At the HSE06 ΔSCF on r²SCAN+rVV10 geometries level, a Si atom (in F3Si; bonded to 3 F, and to O of the surface) of reacted SiF4 (split into F3Si (on Hf and O) and F (on Hf)) on fluorinated (001) surface of monoclinic HfO2 with a bridging F coverage of 7.6 nm⁻² (surface concentration Γ = 0.95 nm⁻²) (remark: not checked against measurements; one of several forms of this termination; the surface is metastable, as it has a lower form; other products may be lower) shows a Si 2p3/2 binding energy shift relative to Si bonded to 4 F in gas-phase SiF4 of -1.52 eV. According to r²SCAN ΔSCF on r²SCAN+rVV10 geometries, a Si atom (bonded to 2 O and 2 C) of intact adsorbed SiMe2(OMe)2 on bare Cu(111) (coverage 1.14 per nm²) (remark: not checked against measurements; the hole is probably overscreened in this small cell) has a core-level Si 2p3/2 binding-energy shift (relative to Si bonded to 2 O and 2 C in gaseous SiMe2(OMe)2, after adding the adsorbate-free surface's work function) of 0.34 eV and a final-state (screening) part of the Si 2p3/2 shift (relative to Si bonded to 2 O and 2 C in gaseous SiMe2(OMe)2, after adding the adsorbate-free surface's work function) of -1.68 eV. At the RPBE ΔSCF on r²SCAN+rVV10 geometries level, a Si atom (in SiH2; bonded to 2 H, and to 4 Mo of the surface) of reacted SiH3Cl (split into SiH2 (on Mo), H (on Mo) and Cl (on Mo)) on bare Mo(110) (coverage 0.89 per nm²) (remark: not checked against measurements; other products may be lower) shows a Si 2p3/2 CLS (reference: Si bonded to 3 H and Cl in SiH3Cl gas, WF of the adsorbate-free surface added) of -4.32 eV. At the HSE06 ΔSCF on r²SCAN+rVV10 geometries level, a Si atom (in SiH3; bonded to 3 H, and to O of the surface) of the adsorbed product of the step O-H* + SiH3(NiPr2) → O-SiH3* + HNiPr2 on α-quartz SiO2(0001) with 9.7 geminal silanols per nm² (coverage 0.70 per nm²) (remark: not checked against measurements; the product may have lower forms) shows a Si 2p3/2 XPS chemical shift vs. the Si atom bonded to 3 H and N in the free SiH3(NiPr2) molecule of 0.95 eV. At the RPBE ΔSCF on r²SCAN+rVV10 geometries level, a Si atom (bonded to N and 3 C) of intact adsorbed SiMe3(NMe2) on bare Ta(110) (coverage 0.81 per nm²) (remark: not checked against measurements) shows a core-level Si 2p3/2 binding-energy shift (relative to Si bonded to N and 3 C in gaseous SiMe3(NMe2), after adding the adsorbate-free surface's work function) of 0.19 eV. According to r²SCAN ΔSCF on r²SCAN+rVV10 geometries, a Si atom (in C3H9Si; bonded to 3 C, and to Ge of the surface) of the adsorbed product of the step Ge-H* + SiMe3(NMe2) → Ge-SiMe3* + HNMe2 on Ge(111):H with a single H on every topmost Ge atom (surface concentration Γ = 0.80 nm⁻²) (remark: not checked against measurements; the product may have lower forms) has a Si 2p3/2 BE shift relative to gas-phase TMSDMA (Si bonded to N and 3 C) of -1.30 eV, an initial-state part of the Si 2p3/2 BE shift, referenced to Si bonded to N and 3 C in gaseous SiMe3(NMe2) of 0.78 eV and a final-state (screening) contribution to the Si 2p3/2 binding-energy shift relative to Si bonded to N and 3 C in gaseous SiMe3(NMe2) of -2.08 eV. According to r²SCAN ΔSCF on r²SCAN+rVV10 geometries, a Si atom (bonded to N and 3 C) of intact adsorbed SiMe3(NMe2) on wurtzite ZnO(10-10) face after fluorination to 11.9 F atoms per nm² (surface concentration Γ = 0.75 nm⁻²) (remark: not checked against measurements; the surface is metastable, as it has a lower form; a bond of the surface opens) has a Si 2p3/2 BE shift relative to gas-phase TMSDMA (Si bonded to N and 3 C) of 1.45 eV, an initial-state part of the Si 2p3/2 BE shift, referenced to Si bonded to N and 3 C in gaseous SiMe3(NMe2) of 2.31 eV and a final-state (screening) contribution to the Si 2p3/2 binding-energy shift relative to Si bonded to N and 3 C in gaseous SiMe3(NMe2) of -0.86 eV. According to HSE06 ΔSCF on r²SCAN+rVV10 geometries, a Si atom (in H8NSi3; bonded to 3 H and N; Si-N 1.84 Å) of reacted trisilylamine (split into H8NSi3 (on Ga and O) and H (on Ga)) on β-Ga2O3 (010) surface without adsorbates (surface concentration Γ = 0.73 nm⁻²) (remark: not checked against measurements; the surface is metastable, as it has a lower form; other products may be lower) has a Si 2p3/2 XPS chemical shift vs. the Si atom bonded to 3 H and N in the free SiH3(NSi2H6) molecule of 0.49 eV. At the PBEsol ΔSCF on r²SCAN+rVV10 geometries level, a Si atom (bonded to H and 3 Cl, and to O of the surface) of intact adsorbed SiHCl3 on bare (-111) surface of monoclinic ZrO2 (surface concentration Γ = 0.75 nm⁻²) (remark: not checked against measurements; at best metastable, as a reacted form is lower) shows a Si 2p3/2 CLS (ref. Si bonded to H and 3 Cl in SiHCl3 gas) of -1.57 eV. According to r²SCAN ΔSCF on r²SCAN+rVV10 geometries, a Si atom (bonded to O and 3 C) of intact adsorbed SiMe3(OMe) on pristine anatase TiO2(101) (surface concentration Γ = 0.86 nm⁻²) (remark: not checked against measurements) has a core-level Si 2p3/2 binding-energy shift (relative to Si bonded to O and 3 C in gaseous SiMe3(OMe)) of 0.41 eV, an initial-state part of the Si 2p3/2 shift (relative to Si bonded to O and 3 C in gaseous SiMe3(OMe)) of 1.49 eV and a final-state (screening) part of the Si 2p3/2 shift (relative to Si bonded to O and 3 C in gaseous SiMe3(OMe)) of -1.08 eV. At the HSE06 ΔSCF on r²SCAN+rVV10 geometries level, a Si atom (in H8NSi3; bonded to 2 H and N, and to O of the surface) of reacted trisilylamine (split into H8NSi3 (on Cu and O) and H (on Cu)) on bare Cu2O (111) substrate (surface concentration Γ = 0.81 nm⁻²) (remark: not checked against measurements; another termination may be more stable; the surface is metastable, as it has a lower form; other products may be lower) shows a Si 2p3/2 XPS chemical shift vs. the Si atom bonded to 3 H and N in the free SiH3(NSi2H6) molecule of -0.35 eV. At the r²SCAN ΔSCF on r²SCAN+rVV10 geometries level, a Si atom (in H2ISi; bonded to 2 H and I, and to As of the surface) of reacted SiH2I2 (split into H2ISi (on As) and I (on Ga)) on bare GaAs (110) substrate (surface concentration Γ = 0.74 nm⁻²) (remark: not checked against measurements; other products may be lower) shows an E_B(Si 2p3/2) − E_B(Si 2p3/2, Si bonded to 2 H and 2 I in SiH2I2 gas) of -1.85 eV, a Si 2p3/2 core-level shift in the initial-state approximation, referenced to Si with 2 H and 2 I bonded neighbours in gaseous SiH2I2 of 0.10 eV and a relaxation part of the Si 2p3/2 XPS chemical shift relative to silicon bonded to 2 hydrogen and 2 iodine atoms in gas-phase SiH2I2 of -1.95 eV. According to PBEsol ΔSCF on r²SCAN+rVV10 geometries, a Si atom (in a molecule with no bond to the surface; bonded to 2 H and 2 N) of intact adsorbed SiH2(NHtBu)2 on β-Si3N4 (0001) with surface densities of 6.0 nm⁻² for NH2 and 6.0 nm⁻² for NH (surface concentration Γ = 0.67 nm⁻²) (remark: not checked against measurements) has a core-level Si 2p3/2 binding-energy shift (relative to Si bonded to 2 H and 2 N in gaseous SiH2(NHtBu)2) of -1.13 eV. According to PBEsol ΔSCF on r²SCAN+rVV10 geometries, a Si atom (bonded to 2 H and 2 N) of intact adsorbed SiH2(NEt2)2 on amorphous Al2O3 with 7.2 OH per nm² (coverage 0.45 per nm²) (remark: not checked against measurements; one small patch, and a learned potential made the glass; the surface is metastable, as it has a lower form) has a Si 2p3/2 XPS binding-energy shift referenced to Si bonded to 2 H and 2 N in gaseous H2Si[N(C2H5)2]2 of 0.26 eV. At the r²SCAN ΔSCF on r²SCAN+rVV10 geometries level, a Si atom (in Br2Si; bonded to 2 Br, and to O and Ir of the surface) of reacted SiBr4 (split into Br2Si (on Ir and O) and 2 × Br (on Ir)) on Ir(111)-(2×2) with 0.25 ML of O in fcc sites (surface concentration Γ = 0.98 nm⁻²) (remark: not checked against measurements; other products may be lower) shows a Si 2p3/2 BE shift from Si with 4 bonded Br neighbors in SiBr4 vapor (WF of the adsorbate-free surface added) of -3.37 eV, a Si 2p3/2 binding-energy shift excluding final-state relaxation, with the pre-adsorption surface work function added (reference: Si bonded to 4 Br in gas-phase SiBr4) of -1.11 eV and a final-state (FS) term of the Si 2p3/2 CLS (ref. Si bound to 4 Br in SiBr4 gas, adsorbate-free surface WF added) of -2.26 eV. At the PBEsol ΔSCF on r²SCAN+rVV10 geometries level, a Si atom (in C2H7NSi; bonded to H and N, and to 2 O of the surface) of the adsorbed product of the step O-H* + O-SiH(NMe2)2* → (O)2SiH(NMe2)* + HNMe2 (earlier: SiH(NMe2)3 binds at O-H and loses NMe2 as HNMe2) on InGaZnO4 (amorphous, 6.9 surface OH per nm²) (surface concentration Γ = 0.86 nm⁻²) (remark: not checked against measurements; one small patch, and a learned potential made the glass; the surface is metastable, as it has a lower form; the product may have lower forms) shows a core-level Si 2p3/2 binding-energy shift relative to Si bonded to H and 3 N in gaseous SiH(NMe2)3 of -0.27 eV.